r2SCAN with HSE06 band edges run on Sr2(NO3)(OH)3 [P-62m], H vacancy, in equilibrium with the phases into which the crystal would decompose finished: formation energy E_f of the defect with charge +1 for a Fermi level at the top of the valence band = -0.04 eV, formation energy E_f of the defect with charge 0 for a Fermi level at the top of the valence band = 1.00 eV, formation energy E_f of the defect with charge -1 for a Fermi level at the top of the valence band = 3.97 eV
r2SCAN with HSE06 band edges run on monoclinic O9P2Sr2Ti [Cc], Al dopant on a Ti site (Al_Ti), under the most favorable growth conditions for the defect (remark: further charges may be stable) finished: formation energy E_f of the defect with charge 0 for a Fermi level at the top of the valence band = 1.07 eV